Calculated properties

BaGd2Se4 (space group Pnma, orthorhombic) by r2SCAN+rVV10 => ω_max 214 cm-1, ωLO,max at Γ 212 cm-1, mean vibrational frequency 117 cm-1, first-moment Debye temperature 225 K, maximum phonon gap width Δω_max 0 cm-1, zero-point vibrational energy (ZPVE) 21.8 meV per atom
BaCaCdSb2 (space group Cmc21, orthorhombic) by r2SCAN+rVV10 => ω_max 219 cm-1, mean vibrational frequency 107 cm-1, first-moment Debye temperature 206 K, maximum phonon gap width Δω_max 0 cm-1, zero-point vibrational energy (ZPVE) 20.0 meV per atom, specific heat at constant volume at 298 K 0.228 J/(g K)
sodium acid fluoride (NaHF2) (space group R-3m, rhombohedral) by r2SCAN meta-GGA => ω_max 2125 cm-1, ωLO,max at Γ 2123 cm-1, mean vibrational frequency 507 cm-1, first-moment Debye temperature 973 K, maximum phonon gap width Δω_max 531 cm-1, zero-point vibrational energy (ZPVE) 94.3 meV per atom
hausmannite (manganomanganic oxide) by r2SCAN+U => ω_max 675 cm-1, ωLO,max at Γ 675 cm-1, mean vibrational frequency 355 cm-1, first-moment Debye temperature 681 K, maximum phonon gap width Δω_max 0 cm-1, zero-point vibrational energy (ZPVE) 66.0 meV per atom